Computed values

[LAK on r2SCAN geometries] a-InGaZnO4 model prepared by cooling at 3 K/ps, O atom (bonded to 1 In and 2 Ga; 2.71 Å from the defect) at interstitial H (charge -1; as H on metal; nearest metals In at 1.8 Å, Ga at 2.1 Å, Ga at 2.6 Å, Ga at 2.8 Å and Ga at 2.8 Å) (remark: such values missed their lab check; a learned potential made the glass; usually not the lowest form at this charge; includes a lasting rearrangement of the glass): NQCC C_Q for ¹⁷O = 4.99 MHz